Simulation summary

Within DFT (PBEsol), InGaBSb3 [Cm] (remark: without LO-TO splitting) is found to have a highest zone-center phonon of 535 cm-1.

Within HSE06 hybrid DFT, Ag1 Si3 Sr1 [I4mm, #107] (+1.2% (110) biaxial strain) (remark: without LO-TO splitting) is found to have a highest zone-center phonon of 354 cm-1.

Within PET-OMAD-S (machine-learned potential), Au2 Hf1 Mg1 [Fm3̄m, #225] (remark: without LO-TO splitting) is found to have a highest zone-center phonon of 242 cm-1.

Within r2SCAN meta-GGA, Cd1 Cu2 S1 Se1 Si1 Te2 [Cm, #8] (shear strain of +3.6% between the [100] and [010] directions) (remark: without LO-TO splitting) is found to have a highest zone-center phonon of 435 cm-1.

Within DFT (PBEsol), magnesium germanium nitride (MgGeN₂) [I4̄2d, #122] (remark: without LO-TO splitting) is found to have a highest zone-center phonon of 737 cm-1.

Within rVV10, stannic selenide (SnSe₂) [R3̄m, #166] (fixed ZrSe₂ cell) (remark: without LO-TO splitting) is found to have a highest zone-center phonon of 232 cm-1.

Within HSE06 hybrid DFT, Ga2AlP2As [P-3m1] (at 1.5 GPa) (remark: without LO-TO splitting) is found to have a highest zone-center phonon of 302 cm-1.

Within DFT (PBEsol), Al2 Au1 Ba1 Pt1 [I4mm, #107] (remark: without LO-TO splitting) is found to have a highest zone-center phonon of 283 cm-1.

NbMo [Imma] was studied in DFT (PBEsol) (remark: without LO-TO splitting), where its highest zone-center phonon equals 257 cm-1.

Mg1 Na1 O4 Sb1 [I4̄, #82] (under 20 GPa pressure) was studied in r2SCAN meta-GGA (remark: without LO-TO splitting), where its highest zone-center phonon equals 773 cm-1.

Within DFT (PBEsol), C2 Hf1 Ta1 [P4/mmm, #123] (remark: without LO-TO splitting) is found to have a highest zone-center phonon of 638 cm-1.

Within DFT (PBEsol), Li1 Pt1 Ti4 [P4/mmm, #123] (-2.4% (110) biaxial strain) (remark: without LO-TO splitting) is found to have a highest zone-center phonon of 417 cm-1.